Computed values

Hf3Ru2Ni [I4/mmm], I4/mmm ordering, 67% unlike pairs / HSEsol / density of states within about 0.4 eV of the Fermi level: 0.465 states/eV per atom